{"formula": "α-Al2O3", "case": "defect pair of germanium substituting for aluminum and lanthanum substituting for aluminum, charge -1, atom: Al with 6 O at 1.90 to 1.94 Å, 3.2 Å from the defect", "xc": "HSE06 ΔSCF on r2SCAN geometries", "remark": "such values missed their lab check, which had only other elements", "Al 2p core-electron binding energy shift (ΔCEBE) relative to the pristine lattice [eV]": -0.55}
{"formula": "sphalerite (ZnS)", "case": "strontium substituting for zinc", "xc": "r2SCAN with HSE06 band edges", "remark": "a further charge may be stable", "sole stable charge state [e]": 0.00}
{"formula": "freestanding (101)-oriented tetragonal Hf0.5Zr0.5O2 (P42/nmc) thin film with a thickness of 6 cation layers", "case": "indexed on a 3.6 × 3.6 × 5.2 Å cell, Hf and Zr in alternate planes, bare, doped with 2 Ga for Hf and 1 O vacancy per 45 Å² cell, dopants in the outermost cation layer", "xc": "r2SCAN on r2SCAN+rVV10 geometries", "remark": "the same calculation in r2SCAN+rVV10 missed its lab check; the doped film is only metastable; the doped film is only metastable with the dopants in the middle", "Ga segregation energy from the middle of the slab, negative values favourable [eV per Ga]": -0.679}
{"formula": "3C-SiC", "case": "defect pair of antisite carbon on the silicon sublattice and oxygen substituting for carbon, 3C polytype, charge +1, spin 1/2, about C3v symmetry, nucleus: C with 4 Si at 1.88 to 1.89 Å, 5.13 Å from the atom with the most spin", "xc": "r2SCAN on HSE06 geometries", "remark": "in a test radical the isotropic part was over 25% off the all-electron value", "isotropic ¹³C hyperfine coupling constant [MHz]": 8.71, "anisotropic ¹³C HFC A_aniso (A∥ = A_iso + 2A_aniso) [MHz]": 0.12}
{"formula": "SiH2I2(ads) → SiH2I(ads) + I(ads) on Me-amd-precovered (3.2 nm⁻²) Co/Si-terminated CoSi(100)", "case": "1.56 nm² cell, Me-amd: N,N'-dimethylacetamidinate", "xc": "r2SCAN+rVV10//rev-vdW-DF2", "remark": "the same calculation in rev-vdW-DF2 missed its lab check on clean surfaces' barriers; the layer has a lower arrangement that the search missed; the saddle has no imaginary mode on a rigid slab; any barrier to entering the layer is left out; the saddle is mainly another motion than the bond's breaking; the slab's lower magnetic state isn't used", "apparent activation energy relative to the gas-phase reactant [eV]": -0.26}
{"formula": "amorphous Ga-Zn oxide (Ga:Zn = 1:1)", "case": "O atom (bonded to 2 Ga and 2 Zn; to 2 Ga and 1 Zn without the defect; 2.56 Å from the defect) at interstitial H (charge -1; as H on metal; nearest metals Ga at 1.5 Å, Zn at 2.8 Å, Zn at 2.9 Å, Ga at 3.1 Å and Ga at 3.2 Å)", "xc": "DFT (r2SCAN)", "remark": "not checked against measurements; a learned potential made the glass; usually not the lowest form at this charge; without the cell's charged background, about 0.2 eV higher per unit of positive charge; with the core hole its sign may differ", "initial-state chemical shift of the O 1s binding energy from its mean in the defect-free film [eV]": -0.23, "O 1s BE shift (initial state only, same atom, defective minus pristine) [eV]": -0.41}
{"formula": "uncovered (0001) face of ruthenium", "case": "band of the rock of CH3 bonded to C (mixed with the twist of CH2 bonded to C and Zn; the highest in wavenumber of 4 such; one mode per cell) at the reacting site before the step ZnEt* → Zn* + Et* (earlier: ZnEt2 dissociates at its bond to Et), 1.0 nm² cell", "xc": "DFT (PBEsol)", "remark": "such values missed their lab check in r2SCAN+rVV10", "harmonic frequency ω [cm^-1]": 1187}
{"formula": "uncovered (111) face of iridium", "case": "C atom (bonded to H and 2 C, and to Ir of the surface; C-C 1.44 to 1.48 Å, C-surface Ir 2.21 Å) of intact adsorbed (1,3-cyclohexadiene)(methylcyclopentadienyl)iridium, coverage 0.98 per nm²", "xc": "r2SCAN on r2SCAN+rVV10 geometries", "remark": "partly dissociated, with a bond stretched by over 18%", "Bader charge on C in the ground state [e]": -0.14, "Bader charge of C with the core hole (hole charge included) [e]": -1.15, "Bader electrons gained by the adsorbate upon core-hole creation (overestimates the charge transfer)": 0.90}
{"formula": "cubic BAs", "sg": "F-43m", "case": "vanadium (V, which isn't a vacancy) on B's site, in its lowest form at each charge", "xc": "hybrid DFT (HSE06)", "remark": "not checked against measurements", "one third of the trace of the isotropic elastic dipole tensor, Tr(P)/3, in the 0 charge state (positive if the defect expands the lattice) [eV]": 16.3}
{"formula": "gaseous MoO2Me", "case": "name: methyldioxomolybdenum", "xc": "binary-encounter-Bethe (BEB) theory on G0W0 levels//ωB97X-D3(BJ)", "remark": "not checked against measurements", "maximum total ionisation cross section by electron impact [Å²]": 11.2, "electron energy E_max at peak ionization cross section [eV]": 83}
{"formula": "amorphous oxide of Ga and Zn in the atomic ratio 1:2", "case": "O atom (of a hydroxyl; neighbours Zn at 1.94 Å (which has 4 O), Zn at 2.04 Å (4 O), Zn at 2.14 Å (4 O); H at 0.971 Å; 0.97 Å from the defect) at an O vacancy holding two H (charge +2; as one H on metal and a hydroxyl; the missing O was bonded to 1 Ga and 3 Zn; nearest metals Ga at 1.7 Å, Zn at 2.1 Å, Zn at 2.3 Å, Zn at 2.9 Å and Ga at 3.4 Å)", "xc": "HSE06 ΔSCF on r2SCAN geometries", "remark": "a learned potential made the glass; without the cell's charged background, about 0.2 eV higher per unit of positive charge", "O 1s core-level shift (CLS) from the mean O binding energy in the pristine film [eV]": 2.15}
{"formula": "Si-CH3-terminated α-cristobalite SiO2(101) at 4.9 groups nm⁻²", "case": "etch step (*O)3Si(CH3) + HF(g) + NH3(g) → (*O)3SiF + CH4(g) + NH3(g) (HF replacing CH3, with NH3 as the proton's relay), 1.63 nm² cell", "xc": "HSE06-D3(BJ)//r2SCAN+rVV10 with a CCSD(T) cluster correction", "remark": "not checked against measurements", "pre-reaction coadsorption energy of the two molecules (negative values indicate binding) [eV]": -0.81, "ΔE_rxn with reactants and products at infinite separation [eV]": -1.61, "energy of reaction from infinitely separated reactants to surface-bound products prior to desorption [eV]": -2.01, "ΔE for desorbing both volatile reaction products [eV]": 0.40}
{"formula": "amorphous Ga-Zn oxide (Ga:Zn = 1:5)", "case": "Zn atom (bonded to 4 O; 3.79 Å from the defect) at an O vacancy (charge 0; the missing O was bonded to 4 Zn; nearest metals Zn at 1.6 Å, Zn at 1.7 Å, Zn at 1.7 Å, Zn at 2.0 Å and Zn at 3.1 Å)", "xc": "LAK on r2SCAN geometries", "remark": "such values missed their lab check; a learned potential made the glass; the sign means little, as η is near 1", "QCC C_Q for Zn-67 [MHz]": 19.5}
{"formula": "Fe", "sg": "Im-3m", "case": "cleavage through a sheet of interstitial H in the (110) plane, 4.55 H per nm² or 1 per 4 primitive cells of the plane, neutral cell, cut between atomic planes 1.97 Å apart", "xc": "r2SCAN on rescaled PBEsol geometries", "remark": "not checked against measurements", "relaxed W_sep (total for the two surfaces) [J/m^2]": 4.47}
{"formula": "freestanding (101)-oriented tetragonal Hf0.5Zr0.5O2 (P42/nmc) thin film with a thickness of 6 cation layers", "case": "indexed on a 3.6 × 3.6 × 5.2 Å cell, Hf and Zr in alternate planes, bare, doped with 1 Zn for Hf and 1 O vacancy per 45 Å² cell, dopants in the middle layers", "xc": "r2SCAN+rVV10", "remark": "not checked against measurements; the doped film is only metastable; includes a rearrangement of a face", "Zn substitution energy, wurtzite ZnO in, monoclinic HfO2 out [eV per Zn]": 1.503, "vacuum-level step change abs(ΔE_vac(doped) − ΔE_vac(undoped)) [eV]": 0.23}
{"formula": "amorphous LaAlO3", "case": "one H2 molecule", "xc": "r2SCAN+rVV10", "remark": "not checked against measurements; a learned potential made the glass; in some cells a lower site may be missing, or a structure isn't fully relaxed", "energy of solution at the energetically preferred site (w.r.t. the free gas, negative means bound, median of 5 model cells) [eV]": -0.01, "ZPE-corrected solution energy at the most stable site (relative to the free gas, negative if bound, median of 5 cells) [eV]": 0.13}
{"formula": "GaN", "case": "defect pair of calcium substituting for gallium and manganese substituting for gallium, charge -1, spin 2, about Cs symmetry, nucleus: Mn with 4 N at 1.87 to 2.04 Å, part of the defect and with the most spin", "xc": "hybrid DFT (HSE06)", "remark": "transition-metal guests' couplings missed their lab check; the orbital term is left out, and may be large", "smallest-magnitude principal value of the ⁵⁵Mn hyperfine tensor [MHz]": -58.5, "⁵⁵Mn A-tensor principal component (middle by magnitude) [MHz]": -97.8, "A(⁵⁵Mn) principal value of largest magnitude [MHz]": -136, "core-polarisation part of the ⁵⁵Mn Fermi contact term [MHz]": -234}
{"formula": "Si(100)-(2×1), with one Br on each dimer atom", "case": "one impact of a neutral 25 eV Cl atom, incident along the normal, on a line that passes 0.93 Å from Br 2.1 Å above the top and 0.70 Å from Si at the top, slab at 0 K, depths below the host's highest atom, negative above it", "xc": "r2SCAN molecular dynamics", "remark": "one trajectory, not a mean", "potential energy change at 30.4 fs [eV]": 4.03, "potential energy change at 37.9 fs [eV]": 0.79, "potential energy change at 76.6 fs [eV]": 6.18, "potential energy change at 209.7 fs [eV]": 11.21, "potential energy change at 321 fs [eV]": 10.12, "potential energy change at 429 fs [eV]": 6.94}
{"formula": "methylated silica glass (SiCOH) with three Si atoms per methyl group (simulation cell Si30C10O55H30)", "case": "reaction Si-O + CH3OH → Si-OCH3 + H-O of one molecule with one Si-O bond, lowest found in a search over such bonds", "xc": "PBE0-D3(BJ) on r2SCAN+rVV10 geometries", "remark": "barely checked against measurements; the glass is a bond-switching model; probably about 0.2 eV too low, to judge by coupled cluster on molecules", "saddle-point energy (isolated molecule + pristine glass taken as zero) [eV]": 0.33}
{"formula": "SiH3(NiPr2) on the clean Ti-terminated TiN(111) surface", "case": "coverage 1.08 per nm², reacted: split into SiC6H14N (on Ti) and 3 × H (on Ti), 2 Si-H and 1 C-H bonds opened", "xc": "r2SCAN+rVV10", "remark": "this method missed its lab check; the slab's magnetism is unchecked; the slab's magnetism is probably much exaggerated; other products may be lower", "E_ads for reactive adsorption from the gas phase (negative if exothermic) [eV]": -5.92}
{"formula": "amorphous In-Zn oxide (In:Zn = 1:5)", "case": "O atom (bonded to 2 In and 2 Zn; 3.00 Å from the defect) at interstitial H (charge -1; as a hydroxyl; nearest metals Zn at 2.4 Å, Zn at 2.4 Å, Zn at 2.6 Å, Zn at 2.8 Å and In at 2.9 Å)", "xc": "LAK on r2SCAN geometries", "remark": "such values missed their lab check; a learned potential made the glass; it may ionize in a larger cell; metals trap two of the electrons, and in HSE06 such forms are almost never as stable as charge +1", "oxygen-17 quadrupolar coupling C_Q [MHz]": 2.80}
{"formula": "AlN", "case": "defect pair of magnesium substituting for aluminum and silicon substituting for aluminum, charge +1, spin 1/2, about C1 symmetry, nucleus: Al with 4 N at 1.87 to 1.91 Å, 1.91 Å from the atom with the most spin", "xc": "hybrid DFT (HSE06)", "remark": "the isotropic part lacks core polarization", "²⁷Al Fermi contact coupling A_iso [MHz]": -25.3, "²⁷Al dipolar hyperfine coupling b (A∥ = a_iso + 2b) [MHz]": 0.95}
{"formula": "Si–N bond cleavage in the silicon oxynitride cluster model Si(OSiH3)2(NH2)-NHSiH3 by H2F3⁻ in aqueous solution", "case": "3 further explicit waters, etchant at 1 mol/L, associative path", "xc": "PBE0-D3(BJ)/SMD//B3LYP-D4", "remark": "this method missed its lab check; the change with temperature is unreliable; probably overstates the barrier, as another protonated group would leave first; ωB97M-V's Si-N barriers are far below those from measured etch rates", "lg(k/s⁻¹) per bond from Eyring theory at 80 °C and c(etchant) = 1 mol/L": 5.1}
{"formula": "bare W(110)", "case": "surface W atom (bonded to 10 W, and to Sn of the adsorbate; level with the adsorbate-free surface's top heavy atom; one of 2 alike) beside reacted SnCl4 (split into Sn (on W) and 4 × Cl (on W)), coverage 0.88 per nm²", "xc": "r2SCAN+rVV10", "remark": "other products may be lower", "d_min(W–W) [angstrom]": 2.65, "d_max(W–W) [angstrom]": 3.27, "W(surface)-Sn(adsorbate) bond distance [angstrom]": 2.73}